Calculated properties

Calculations on SnCdNaRbS4 in I-4, tetragonal with PET-OMAD-S (machine-learned potential) (remark: without LO-TO splitting) yield an ω_max(Γ) of 352 cm⁻¹.